Computed values

According to DFT-r2SCAN, H at an interstitial site neighboring a substitutional Ga impurity at the Al site (H$_{\mathrm{i}}$–Ga$_{\mathrm{Al}}$) in α-Al$_2$O$_3$ (overall spin moment 1 μB when the defect charge is 0, 0 μB when it is -1) (remark: one charge is never the lowest (negative U)) has a generalized coordinate change ΔQ, charge states 0/-1 of 2.88 amu^½ Å and a maximum atomic displacement between charge states 0 and -1 of 0.27 Å.
According to transition-state theory on HSE06-D3(BJ)//r²SCAN+rVV10, the ligand transfer Cl* + SiI(CH3)3 → I* + SiCl(CH3)3, which hands I to a top Hf atom (originally bonded to 4 O and 3 Cl) on chlorine-terminated m-HfO$_2$($\bar{1}$11) with a Cl surface density of 9.2 nm⁻² (1.31 nm² slab cell) (remark: r2SCAN+rVV10 missed its lab check on barriers; a lower path may exist; includes the strain of a crowded layer; this method's largest rise lies between other states) has a log10 of the gas-surface reaction rate per open site in s⁻¹ at 1 Torr and 150 °C, gas phase as the initial state of -18.2, a log10 of the gas-surface reaction rate per open site in s⁻¹ at 1 Torr and 250 °C, gas phase as the initial state of -14.6, a log10 of the gas-surface reaction rate per open site in s⁻¹ at 1 Torr and 350 °C, gas phase as the initial state of -12.2, a log10 of the unimolecular rate constant in s⁻¹ at 150 °C, adsorbed state to transition state of -12.5, a log10 of the unimolecular rate constant in s⁻¹ at 250 °C, adsorbed state to transition state of -7.8 and a log10 of the unimolecular rate constant in s⁻¹ at 350 °C, adsorbed state to transition state of -4.6.
According to HSE06+D3(BJ)//r²SCAN+rVV10, Au 4-mer on Si(111) with a complete CH$_3$ termination of one CH$_3$ on every top Si atom (lowest total energy among the structures sampled, no cluster-surface reaction) (remark: the same calculation in r2SCAN+rVV10 missed its lab check; may include a change of the surface itself; an atom lies within the surface; includes the cost of raising sunken adatoms to the surface; the intact adatom is only metastable; rests on an intact structure that is metastable against reacting with the surface) has an E$_b$ = [n E$_{adatom}$/slab − E$_{cluster}$/slab − (n − 1) E$_{slab}$]/n of 1.32 eV.
At the r²SCAN+rVV10 level, the etch step (*O)3SiF + HF(g) → (*O)2SiF2 + *OH (HF breaking the Si-O back bond, with a neighbouring group of the surface as the proton's relay) on α-quartz SiO$_2$(10$\bar{1}$0) with 7.6 vicinal silanols per nm² (A$_{cell}$ = 1.31 nm²) shows a zero-point contribution to the activation barrier measured from the adsorbed reactant of 0.00 eV, a ZPE correction to the transition-state energy relative to the separated reactants of 0.09 eV, a vibrational zero-point correction to ΔE$_{ads}$ of the unreacted molecule of 0.09 eV and a zero-point energy difference, product minus isolated reactants of 0.10 eV.